## unsupported 4-cation-layer HfO₂ (1̄11) slab cleaved from the monoclinic P21/c phase, unpassivated
HSE06 on r2SCAN+rVV10 geometries results
remark: this method missed its lab check; the k-mesh can miss a band edge
depth of the bulk valence band maximum below the average of the two surface vacuum levels: 7.97 eV

## freestanding ZrO₂ membrane with (210) faces and 7 cation layers, derived from the antipolar orthorhombic Pbca polymorph, Miller indices referred to a 10.1 × 5.3 × 5.1 Å cell, clean surface
one-shot HSE06 on r2SCAN+rVV10 orbitals and geometries results
remark: not checked against measurements; the k-mesh can miss a band edge
ionization energy (IE) on the side with the higher vacuum energy: 6.34 eV
E_vac − E_VBM at the surface with the lower E_vac: 6.21 eV
electron affinity (E_vac − EC), higher-E_vac face: 1.55 eV
electron affinity Eea of the termination with the lower vacuum energy: 1.43 eV
computed bandgap (counting any surface states): 4.79 eV

## polar o-phase (Pca21) Hf₀.₅Zr₀.₅O₂ (111) film with 5 layers of metal ions and vacuum on both sides, P ∥ c, alternating Hf/Zr planes, 2 × (OH⁻ on the P+ face, H⁺ on the P− face) adsorbed per 45 Å²
one-shot HSE06 on r2SCAN+rVV10 orbitals and geometries results
remark: not checked against measurements; it may have no barrier to the lower form; sensitive to the arrangement of H; only metastable; the k-mesh can miss a band edge
IE (positive polar face): 6.48 eV
ionization energy of the negative polar surface: 6.20 eV
Eea (positively polarised face): 1.24 eV
electron affinity (EA) on the face with negative polarisation charge: 0.96 eV
computed bandgap (counting any surface states): 5.24 eV